Ru3Co4Ga (space group P4/mmm) / MACE-MPA-0 (machine-learned potential) / VRH shear modulus G: 102.5 GPa / Young's modulus E in the Hill approximation: 265.2 GPa / C11: 329.9 GPa / C12: 164.0 GPa / C13: 164.6 GPa / C33: 288.6 GPa
Fe3Pt2PdNi2 (space group Pmmm) / SevenNet-0 (machine-learned potential) (remark: doubtful: it relaxed to a cell whose proportions differ from the given one's by over 8%) / VRH shear modulus G: 41.06 GPa / Young's modulus E in the Hill approximation: 110.1 GPa / Hill-averaged Poisson ratio: 0.341 / longitudinal sound velocity vl (polycrystalline): 3.609 km s⁻¹ / polycrystalline shear wave velocity: 1.774 km s⁻¹ / Debye temperature from elastic constants: 256.0 K